* amorphous InGaZnO4 of low density (4.75 g/cm³), Zn atom (bonded to 4 O; 2.04 Å from the defect) at an O vacancy holding one H (charge +1; as H on metal; the missing O was bonded to 2 Ga and 1 Zn; nearest metals Zn at 2.0 Å, Ga at 2.5 Å, Ga at 3.3 Å, In at 3.6 Å and In at 3.7 Å): r²SCAN (remark: not checked against measurements; a learned potential made the glass; includes a lasting rearrangement of the glass; without the cell's charged background, about 0.2 eV higher per unit of positive charge; with the core hole its sign may differ) initial-state Zn 1s binding-energy shift (relative to its element's mean in the defect-free film) 0.58 eV, initial-state Zn 1s binding-energy shift (relative to the same atom without the defect) 0.43 eV
* amorphous In-Ga-Zn oxide (In:Ga:Zn = 1:1:4), Zn atom (bonded to 5 O; 3.52 Å from the defect) at an O vacancy holding one H (charge -1; as H on metal; the missing O was bonded to 4 Zn; nearest metals Zn at 1.5 Å, Zn at 1.7 Å, In at 2.1 Å, Zn at 2.7 Å and Zn at 3.3 Å): r²SCAN (remark: not checked against measurements; a learned potential made the glass; it may ionize in a larger cell; metals trap two of the electrons, and in HSE06 such forms are almost never as stable as charge +1; without the cell's charged background, about 0.2 eV higher per unit of positive charge; with the core hole its sign may differ) initial-state Zn 1s binding-energy shift (relative to its element's mean in the defect-free film) -0.33 eV, initial-state Zn 1s binding-energy shift (relative to the same atom without the defect) 0.13 eV
* a-InZnO (In:Zn = 1:3), Zn atom (bonded to 5 O; to 4 O without the defect; 3.38 Å from the defect) at an O vacancy (charge +2; the missing O was bonded to 1 In and 3 Zn; nearest metals Zn at 2.0 Å, Zn at 2.3 Å, In at 2.6 Å, Zn at 2.7 Å and Zn at 3.3 Å): r²SCAN (remark: not checked against measurements; a learned potential made the glass; without the cell's charged background, about 0.2 eV higher per unit of positive charge; with the core hole its sign may differ) initial-state Zn 1s binding-energy shift (relative to its element's mean in the defect-free film) -0.36 eV, initial-state Zn 1s binding-energy shift (relative to the same atom without the defect) -0.13 eV
* amorphous oxide with a metal composition of In:Ga:Zn = 2:1:2, Zn atom (bonded to 4 O and 1 H; to 4 O without the defect; 1.69 Å from the defect) at an O vacancy holding two H (charge 0; as two H on metals; the missing O was bonded to 2 In, 1 Ga and 1 Zn; nearest metals Zn at 1.9 Å, In at 2.2 Å, Ga at 2.3 Å, In at 2.6 Å and Zn at 3.1 Å): r²SCAN (remark: not checked against measurements; a learned potential made the glass; includes a lasting rearrangement of the glass; with the core hole its sign may differ) initial-state Zn 1s binding-energy shift (relative to its element's mean in the defect-free film) 0.46 eV, initial-state Zn 1s binding-energy shift (relative to the same atom without the defect) 0.56 eV
* amorphous oxide with a metal composition of In:Ga:Zn = 1:3:6, Zn atom (bonded to 4 O; 3.54 Å from the defect) at an O vacancy holding two H (charge 0; as two H on metals; the missing O was bonded to 1 Ga and 3 Zn; nearest metals Ga at 1.9 Å, Zn at 2.0 Å, Zn at 2.0 Å, Zn at 2.3 Å and Ga at 3.4 Å): r²SCAN (remark: not checked against measurements; a learned potential made the glass; with the core hole its sign may differ) initial-state Zn 1s binding-energy shift (relative to its element's mean in the defect-free film) 0.03 eV, initial-state Zn 1s binding-energy shift (relative to the same atom without the defect) -0.11 eV
* amorphous In-Ga-Zn oxide (In:Ga:Zn = 1:1:2), Zn atom (bonded to 4 O; 3.90 Å from the defect) at an O vacancy holding one H (charge -1; as H on metal; the missing O was bonded to 1 In, 1 Ga and 2 Zn; nearest metals In at 1.7 Å, In at 2.1 Å, Zn at 2.2 Å, Ga at 2.7 Å and Zn at 3.2 Å): r²SCAN (remark: not checked against measurements; a learned potential made the glass; metals trap two of the electrons, and in HSE06 such forms are almost never as stable as charge +1; includes a lasting rearrangement of the glass; without the cell's charged background, about 0.2 eV higher per unit of positive charge; with the core hole its sign may differ) initial-state Zn 1s binding-energy shift (relative to its element's mean in the defect-free film) 0.09 eV, initial-state Zn 1s binding-energy shift (relative to the same atom without the defect) -0.01 eV
* amorphous In-Zn oxide (In:Zn = 1:5), Zn atom (bonded to 3 O; to 4 O without the defect; 1.85 Å from the defect) at an O vacancy (charge 0; the missing O was bonded to 4 Zn; nearest metals Zn at 1.5 Å, Zn at 1.8 Å, Zn at 2.0 Å, Zn at 2.4 Å and Zn at 3.2 Å): r²SCAN (remark: not checked against measurements; a learned potential made the glass; with the core hole its sign may differ) initial-state Zn 1s binding-energy shift (relative to its element's mean in the defect-free film) 0.54 eV, initial-state Zn 1s binding-energy shift (relative to the same atom without the defect) 0.79 eV
* a-GaZnO (Ga:Zn = 1:5), Zn atom (bonded to 4 O; 3.89 Å from the defect) (the lower in shift of 2 such) at interstitial H (charge +1; as a hydroxyl; nearest metals Zn at 2.6 Å, Zn at 2.7 Å, Zn at 2.8 Å, Zn at 3.0 Å and Zn at 3.0 Å): r²SCAN (remark: not checked against measurements; a learned potential made the glass; includes a lasting rearrangement of the glass; without the cell's charged background, about 0.2 eV higher per unit of positive charge; with the core hole its sign may differ) initial-state Zn 1s binding-energy shift (relative to its element's mean in the defect-free film) -0.26 eV, initial-state Zn 1s binding-energy shift (relative to the same atom without the defect) -0.07 eV
* amorphous In-Ga-Zn oxide (In:Ga:Zn = 5:1:3), Zn atom (bonded to 4 O; 2.75 Å from the defect) at an O vacancy holding one H (charge -1; as H on metal; the missing O was bonded to 1 Ga and 2 Zn; nearest metals Zn at 2.0 Å, Zn at 2.0 Å, Ga at 2.1 Å, In at 2.6 Å and Ga at 3.3 Å): r²SCAN (remark: not checked against measurements; a learned potential made the glass; metals trap two of the electrons, and in HSE06 such forms are almost never as stable as charge +1; without the cell's charged background, about 0.2 eV higher per unit of positive charge; with the core hole its sign may differ) initial-state Zn 1s binding-energy shift (relative to its element's mean in the defect-free film) 0.57 eV, initial-state Zn 1s binding-energy shift (relative to the same atom without the defect) 0.01 eV
* amorphous oxide with a metal composition of In:Ga:Zn = 1:3:2, Zn atom (neighbours O at 1.85, 1.90 and 1.93 Å; nearest metal Ga at 3.11 Å; 2.38 Å from the defect) at interstitial H (charge +1; as a hydroxyl; nearest metals Zn at 2.4 Å, Ga at 2.4 Å, In at 2.7 Å, Zn at 3.1 Å and In at 3.1 Å): r²SCAN (remark: not checked against measurements; a learned potential made the glass; without the cell's charged background, about 0.2 eV higher per unit of positive charge; with the core hole its sign may differ) initial-state Zn 1s binding-energy shift (relative to its element's mean in the defect-free film) 0.91 eV, initial-state Zn 1s binding-energy shift (relative to the same atom without the defect) 1.03 eV
* a-GaZnO (Ga:Zn = 1:1), Zn atom (bonded to 4 O; 3.48 Å from the defect) at interstitial H (charge -1; as H on metal; nearest metals Ga at 1.6 Å, Zn at 2.4 Å, Ga at 3.0 Å, Ga at 3.2 Å and Zn at 3.3 Å): r²SCAN (remark: not checked against measurements; a learned potential made the glass; usually not the lowest form at this charge; without the cell's charged background, about 0.2 eV higher per unit of positive charge; with the core hole its sign may differ) initial-state Zn 1s binding-energy shift (relative to its element's mean in the defect-free film) -0.30 eV, initial-state Zn 1s binding-energy shift (relative to the same atom without the defect) 0.04 eV
* a-GaZnO (Ga:Zn = 1:2), Zn atom (bonded to 4 O; 2.84 Å from the defect) at interstitial H (charge -1; as H on metal; nearest metals Zn at 1.6 Å, Zn at 1.8 Å, Zn at 2.8 Å, Zn at 3.2 Å and Ga at 3.3 Å): r²SCAN (remark: not checked against measurements; a learned potential made the glass; usually not the lowest form at this charge; includes a lasting rearrangement of the glass; without the cell's charged background, about 0.2 eV higher per unit of positive charge; with the core hole its sign may differ) initial-state Zn 1s binding-energy shift (relative to its element's mean in the defect-free film) 0.23 eV, initial-state Zn 1s binding-energy shift (relative to the same atom without the defect) 0.12 eV
* amorphous oxide with a metal composition of In:Ga:Zn = 3:1:1, Zn atom (bonded to 3 O; to 4 O without the defect; 2.06 Å from the defect) at an O vacancy (charge 0; the missing O was bonded to 2 In and 2 Zn; nearest metals In at 1.8 Å, Zn at 2.0 Å, Zn at 2.1 Å, In at 2.4 Å and Zn at 3.2 Å): r²SCAN (remark: not checked against measurements; a learned potential made the glass; with the core hole its sign may differ) initial-state Zn 1s binding-energy shift (relative to its element's mean in the defect-free film) 0.54 eV, initial-state Zn 1s binding-energy shift (relative to the same atom without the defect) 0.61 eV
* amorphous In-Ga-Zn oxide (In:Ga:Zn = 4:2:3), Zn atom (bonded to 4 O; 3.35 Å from the defect) at interstitial H (charge -1; as H on metal; nearest metals In at 1.7 Å, In at 2.4 Å, In at 3.1 Å, Zn at 3.3 Å and Zn at 3.6 Å): r²SCAN (remark: not checked against measurements; a learned potential made the glass; usually not the lowest form at this charge; without the cell's charged background, about 0.2 eV higher per unit of positive charge; with the core hole its sign may differ) initial-state Zn 1s binding-energy shift (relative to its element's mean in the defect-free film) -0.29 eV, initial-state Zn 1s binding-energy shift (relative to the same atom without the defect) -0.10 eV
* amorphous In-Ga-Zn oxide (In:Ga:Zn = 3:1:2), Zn atom (bonded to 4 O; 3.64 Å from the defect) at interstitial H (charge -1; as H on metal; nearest metals In at 1.7 Å, Ga at 1.9 Å, Zn at 2.9 Å, Ga at 3.0 Å and Ga at 3.2 Å): r²SCAN (remark: not checked against measurements; a learned potential made the glass; usually not the lowest form at this charge; without the cell's charged background, about 0.2 eV higher per unit of positive charge; with the core hole its sign may differ) initial-state Zn 1s binding-energy shift (relative to its element's mean in the defect-free film) -0.26 eV, initial-state Zn 1s binding-energy shift (relative to the same atom without the defect) 0.06 eV